DFT results

1. BaCaAu₂Ag₂ [P-3m1], under an applied pressure of 8 GPa: sX-LDA N(E) within ~0.2 eV of E_F 0.273 states/eV per atom
2. MgPt₅P [P4/mmm]: r²SCAN N(E) within ~0.2 eV of E_F 0.380 states/eV per atom
3. AuPt₂Zn [I-4m2]: BLYP N(E) within ~0.2 eV of E_F 0.549 states/eV per atom, mean Fermi velocity ⟨v_F⟩ 4.590 10⁵ m/s
4. SrSiP [P4/nmm]: OFR2 N(E) within ~0.2 eV of E_F 0.299 states/eV per atom
5. MoSi₄C₅ [P3m1]: HSE N(E) within ~0.2 eV of E_F 0.097 states/eV per atom
6. TiNi₂ [Fd-3m]: MS1 N(E) within ~0.2 eV of E_F 1.064 states/eV per atom
7. Ag₂ZnGa₂ [P-3m1]: HSE12s N(E) within ~0.2 eV of E_F 0.197 states/eV per atom
8. TiTaCr4 [F-43m]: LDA N(E) within ~0.2 eV of E_F 0.645 states/eV per atom
9. HfFeNiSi₂ [I-4m2]: HSE N(E) within ~0.2 eV of E_F 0.298 states/eV per atom
10. Ir₃Cu [P4/mmm]: vdW-DF-C09 N(E) within ~0.2 eV of E_F 0.723 states/eV per atom, mean Fermi velocity ⟨v_F⟩ 5.221 10⁵ m/s
11. Ti₅Pt₃ [P-4m2]: LAK N(E) within ~0.2 eV of E_F 0.681 states/eV per atom
12. Ni₂Al [I4/mmm], at the lattice parameters of Pt₂Al: LDA N(E) within ~0.2 eV of E_F 0.726 states/eV per atom, mean Fermi velocity ⟨v_F⟩ 3.780 10⁵ m/s
13. Cu₃Co [R-3m]: HSE N(E) within ~0.2 eV of E_F 0.326 states/eV per atom, near-E_F spin polarization -12.68 %, maximum spin magnetic moment on a single atom 2.028 Bohr magnetons
14. Ti₅Ir [P4/mmm]: vdW-DF3-opt2 N(E) within ~0.2 eV of E_F 1.264 states/eV per atom
15. SrAg₂GaAl [Imm2]: r2SCAN+D3(BJ) N(E) within ~0.2 eV of E_F 0.368 states/eV per atom
16. In2GaP2Sb [P3m1]: HSE N(E) within ~0.2 eV of E_F 0.043 states/eV per atom, G_Hill 31.07 GPa, polycrystalline Young's modulus (Hill) 79.50 GPa, second-order elastic constant C11 100.6 GPa, second-order elastic constant C12 39.79 GPa, second-order elastic constant C13 33.42 GPa
17. VMnIrNi [Pmmm], -2% [100] uniaxial strain: WC (remark: doubtful) N(E) within ~0.2 eV of E_F 0.904 states/eV per atom, mean Fermi velocity ⟨v_F⟩ 3.046 10⁵ m/s, near-E_F spin polarization 0.17 %, maximum spin magnetic moment on a single atom 2.368 Bohr magnetons
18. NbVRuC [P-3m1]: rMS-RPBEl N(E) within ~0.2 eV of E_F 0.725 states/eV per atom
19. Ta₂NiIrPt₂Zn₂ [C222], -1.6% isotropic strain within the (001) plane: r2SCAN+rVV10 N(E) within ~0.2 eV of E_F 0.562 states/eV per atom, strain energy per atom 9.819 meV/atom, half-trace of the in-plane stress tensor (compression negative) -6.948 GPa
20. CeFeGe₃ [I4mm], under an applied pressure of 2.5 GPa: LDA (remark: doubtful: the average over energy may be far from the value at the Fermi level itself, and can even change the other way) N(E) within ~0.2 eV of E_F 1.002 states/eV per atom
21. Nb₅In [P4/mmm], +1.2% isotropic strain within the (001) plane: HSE N(E) within ~0.2 eV of E_F 0.638 states/eV per atom, strain energy per atom 4.712 meV/atom, half-trace of the in-plane stress tensor (compression negative) 3.399 GPa
22. WNbGe₂ [P-6m2]: r²SCAN N(E) within ~0.2 eV of E_F 0.559 states/eV per atom, mean Fermi velocity ⟨v_F⟩ 4.228 10⁵ m/s, direction-averaged Drude plasma frequency 4.731 eV, basal-plane Drude plasma energy ħω_p 4.385 eV, intraband plasma energy for polarisation parallel to the c axis 5.356 eV, orientationally averaged ρλ figure of merit 11.59 10⁻¹⁶ Ω m²
23. TiCr₂ [Fd-3m], [001]–[110] shear strain: +3.38%: HSE12 N(E) within ~0.2 eV of E_F 0.290 states/eV per atom, strain energy per atom 4.595 meV/atom, stress in shear 3.449 GPa
24. Pt₂AgCu₃ [P4/mmm]: HISS N(E) within ~0.2 eV of E_F 0.249 states/eV per atom
25. V₅Ni [P2/m], (001) plane strained biaxially by +1.5%, remaining dimensions unchanged: GGA-PBEsol (remark: doubtful: it relaxed to a cell whose proportions differ from the given one's by over 8%) N(E) within ~0.2 eV of E_F 1.265 states/eV per atom, strain energy per atom 7.813 meV/atom, half-trace of the in-plane stress tensor (compression negative) 6.324 GPa
26. Ti₂NbC₂ [C2/c]: r2SCAN+SOC N(E) within ~0.2 eV of E_F 0.471 states/eV per atom
27. Ag₄Al₃ [Immm]: vdW-DF-cx N(E) within ~0.2 eV of E_F 0.266 states/eV per atom
28. Sc₃PS₂ [Immm]: MS1 N(E) within ~0.2 eV of E_F 0.413 states/eV per atom
29. Ti₄Ru [I4/m]: GGA-PBEsol N(E) within ~0.2 eV of E_F 1.324 states/eV per atom
30. D03 Cu₃Al, -0.75% [111] uniaxial strain: GGA-PBEsol N(E) within ~0.2 eV of E_F 0.265 states/eV per atom, mean Fermi velocity ⟨v_F⟩ 11.74 10⁵ m/s, strain energy per atom 0.600 meV/atom, uniaxial stress σ (positive in tension) -2.222 GPa
31. ScNi5 [Cmmm]: HISS N(E) within ~0.2 eV of E_F 0.268 states/eV per atom, near-E_F spin polarization -3.33 %, maximum spin magnetic moment on a single atom 0.916 Bohr magnetons
32. MgY₃N [Pm-3m]: LDA (VWN) (remark: doubtful: the average over energy may be far from the value at the Fermi level itself, and can even change the other way) N(E) within ~0.2 eV of E_F 1.108 states/eV per atom